DFT results

PBE0-D3(BJ) on r²SCAN+rVV10 geometries run on amorphous Si4O5N2, reaction Si-O + NH3 → Si-NH2 + H-O of one molecule with one Si-O bond, at one 1.67 Å bond picked for a low transition state and for a low product, with the attacked Si bonded to 3 O and 1 N, and the leaving O to 2 Si at an angle of 91° to the bond (remark: not checked against measurements; a learned potential made the glass; other bonds change too; the molecule is no longer intact at the start) finished: ΔE(free molecule + empty glass → pre-reaction complex) = -0.60 eV
PBEsol on r²SCAN geometries run on cubic NiAl [Pm-3m], vacancy-mediated Co diffusion, substitutional on the Ni site, paired with V_Ni finished: local magnetic moment on Co in the transition state = 0.0 μB
transition-state theory on optB88-vdW//r²SCAN+rVV10 run on amorphous TiO2 with 4.1 OH per nm², reaction O-H* + MoO2Br2 → O-MoO2Br* + HBr, 1.46 nm² cell, gas at 10 Pa (remark: r2SCAN+rVV10 missed its lab check on sticking probabilities; a higher saddle may lie on the way; a lower path may exist; one patch of a glass that a learned potential made) finished: activation energy for reaction out of the adsorbed state from the Arrhenius equation at 250 °C = 0.34 eV, log10 of the surface reaction rate constant relative to the adsorbed state, k in s⁻¹, T = 250 °C = 10.1, log10 of the backward rate constant (s⁻¹) at 250 °C = 10.5, log10 of the reaction probability per impingement at T = 250 °C = 0.0
optB88-vdW//r²SCAN+rVV10 run on clean Cu(111) surface, reaction CH3O3S* + H2 → MeSO3H + H* at a full inhibitor layer of methanesulfonic acid (bound by MeSO3H → CH3SO3* + ½ H2; 5.4 per nm²), simulation cell cross-section 1.48 nm² (remark: r2SCAN+rVV10 missed its lab check on layers' densities and losses) finished: energy barrier with respect to the adsorbed state = 0.57 eV, transition-state level, with the zero of energy at the separated reactants = 0.71 eV, ΔEr for forming the adsorbed products from the non-interacting reactants = -0.29 eV, energy of the separated products relative to the separated reactants = 0.70 eV, energy required to desorb the gaseous product = 1.00 eV
PBEsol run on cubic Ta [Im-3m], [100] tensile deformation with full transverse and shear relaxation (remark: the same calculation in r2SCAN missed its lab check) finished: ideal strength in tension (first peak of the true stress vs. strain curve) = 15.1 GPa
transition-state theory on r²SCAN+rVV10 run on clean Ru(0001) surface, tricarbonyl(trimethylenemethane)ruthenium adsorbed on a full inhibitor layer of thiophene (bound by thiophene → C4H4S*; 2.5 per nm²), simulation cell cross-section 1.57 nm² (remark: not checked against measurements; with estimated vibrations) finished: Arrhenius activation energy Ea,des for desorption of the intact molecule, T = 250 °C = 0.75 eV, log10 A (s⁻¹), molecular desorption, 250 °C = 17.6, base-10 logarithm of the rate constant for desorption of the intact molecule in s⁻¹ at 150 °C = 8.6, base-10 logarithm of the rate constant for desorption of the intact molecule in s⁻¹ at 250 °C = 10.4, base-10 logarithm of the rate constant for desorption of the intact molecule in s⁻¹ at 350 °C = 11.5
r2SCAN run on InGaZnO4 in a low-density amorphous state at 5.53 g/cm³, O atom (bonded to 2 Ga and 1 Zn; 3.86 Å from the defect) at an O vacancy holding two H (charge +2; as one H on metal and a hydroxyl; the missing O was bonded to 1 In, 1 Ga and 1 Zn; nearest metals Zn at 1.9 Å, In at 2.1 Å, Ga at 2.7 Å, Zn at 3.4 Å and Zn at 3.4 Å) (remark: such values missed their lab check; a learned potential made the glass) finished: ¹⁷O C_Q = 5.01 MHz, ηQ = 0.59
PBE0-D3(BJ) run on gas-phase reaction HfCl3(acac) → HfCl3 + acac, acac: acetylacetonato finished: shortest Hf–O bond distance to the departing ligand in the reactant = 2.047 Å, longest Hf-O bond length to the leaving ligand in the reactant = 2.115 Å, overall Wiberg-Mayer bond order between the leaving ligand and the rest of the complex = 1.14, total Bader charge of the departing ligand in the reactant complex = -0.63 e, electronic bond dissociation energy without fragment relaxation = 643 kJ mol⁻¹